Computed values

Q: What does DFT (LDA) give for Cd2SnZnO4 (Pmm2)?
A: The electron effective mass is 0.78 m_e.

Task: estimate the DFT-PBE result for GeSi3O8 (Immm).
Answer: electron effective mass 0.39 m_e

Task: estimate the GFN1-xTB (tight binding) result for W<sub>2</sub>MoS<sub>5</sub>Se (Cm, #8) (+2% axial strain in the [010] direction) (remark: doubtful).
Answer: electron effective mass 0.86 m_e

Task: estimate the PBE+D3(BJ) result for HfZrSnS6 (P3m1) (-1% biaxial strain in the (0001) plane).
Answer: electron effective mass 0.51 m_e

Task: estimate the DFT-r2SCAN result for Ca<sub>4</sub>PdO<sub>6</sub> (R-3c, #167) (-1.2% (0001) biaxial strain).
Answer: electron effective mass 1.70 m_e

Task: estimate the DFT-PBEsol result for Cu<sub>3</sub>TaAs<sub>2</sub>I<sub>2</sub> (Cmm2, #35) (remark: doubtful).
Answer: electron effective mass 1.30 m_e

Task: estimate the DFT-PBE result for Ga<sub>2</sub>AlN<sub>3</sub> (P3m1, #156) (+0.5% (0001) biaxial strain).
Answer: electron effective mass 0.21 m_e

Q: What does DFT (LDA) give for ordered Sn<sub>0.5</sub>Ge<sub>0.5</sub>O (Cmc2<sub>1</sub>, #36)?
A: The electron effective mass is 0.35 m_e.